* GaN(10-10) terminated by one NH2 per top Ga and one H per top N, after NH2→Br substitution of 2.0 per nm², reaction NH2(surface) + HBr(g) → Br(surface) + NH3(g), 0.99 nm² surface cell: HSE06//r2SCAN+rVV10 (remark: not checked against measurements) mean reaction energy between zero coverage and this coverage -1.17 eV, mean energy change of the reaction on going from 1.0 nm⁻² to this coverage -1.16 eV